First-principles data

RuCo₂NiSi₈ [Cmmm]
functional: PET-OMat-S (machine-learned potential)
bulk modulus: 160 GPa